Computed values

Calculations on SrPb₇Ti₈O₂₄ in Pm3̄m, No. 221 with HSE yield an E_f of -2.45 eV atom⁻¹.
Calculations on Fe₅Ga₃ in Cmmm, No. 65 with r²SCAN yield an E_f of -0.09 eV atom⁻¹.
Calculations on Ba24Bi15VO64 in R3m with r²SCAN yield an E_f of -1.99 eV atom⁻¹.
Calculations on CaNd₅In₃ in P6̄2m, No. 189 with r²SCAN yield an E_f of -0.51 eV atom⁻¹.
With r²SCAN, we obtain for NeMo₁₂N₉ in Imm2, No. 44 (spin-restricted) an E_f of -0.05 eV atom⁻¹.
With r²SCAN, we obtain for LaNi2Rh3 in P6/mmm an E_f of -0.36 eV atom⁻¹.
Calculations on Ag₂GeSeS₂ in Cmc2₁, No. 36 with GGA-PBEsol yield an E_f of -0.20 eV atom⁻¹.
With r²SCAN+rVV10, we obtain for Nb3Sb3Te4 in I-42m an E_f of -0.39 eV atom⁻¹.
Calculations on La₃Zn₁₁ in Immm, No. 71 with r²SCAN+rVV10 yield an E_f of -0.35 eV atom⁻¹.
With r²SCAN+D4, we obtain for Li₂TeCl₆ in P3̄1m, No. 162 an E_f of -1.36 eV atom⁻¹.
As measured, ZrSi (phase not stated) has a formation enthalpy of -0.7659 eV/atom. With r²SCAN, we obtain for ZrSi in Fm3̄m, No. 225 (spin-restricted) an E_f of -0.75 eV atom⁻¹.
With GGA-PBEsol, we obtain for CuCdVO4 in Cmcm an E_f of -1.62 eV atom⁻¹.
With HSE, we obtain for NdBiAl₂O₆ in Imm2, No. 44 an E_f of -2.73 eV atom⁻¹.
Calculations on CuMg₂GaS₄ in Pmn2₁, No. 31 with r²SCAN+rVV10 yield an E_f of -1.16 eV atom⁻¹.
With r²SCAN, we obtain for Ag₅Sn₂ in C2/m, No. 12 an E_f of 0.09 eV atom⁻¹.
Calculations on La24ScIn7O48 in Cm with r²SCANh yield an E_f of -3.29 eV atom⁻¹.
With r²SCAN, we obtain for CoNi₂B in Pnma, No. 62 an E_f of -0.16 eV atom⁻¹.
Calculations on MnIr₂Zn in Fm3̄m, No. 225 with r²SCAN yield an E_f of -0.34 eV atom⁻¹.
With r²SCAN, we obtain for ZnTiN₂ in P3m1, No. 156 an E_f of -1.02 eV atom⁻¹.
With r²SCAN, we obtain for NbNiOs in Amm2, No. 38 an E_f of -0.17 eV atom⁻¹.
Calculations on Ba₅Ca₄Y₄Mn₄O₂₁ in I4/m, No. 87 with r²SCAN+U yield an E_f of -3.11 eV atom⁻¹.
With r²SCANh, we obtain for AgB3O5 in Pna21 an E_f of -2.21 eV atom⁻¹.
With r²SCAN, we obtain for Ba₃SbBO₃ in P6₃/mmc, No. 194 an E_f of -2.54 eV atom⁻¹.
Calculations on ordered Ga₀.₅Al₁.₅O₃ in R3̄, No. 148 with r²SCAN+rVV10 yield an E_f of -3.05 eV atom⁻¹.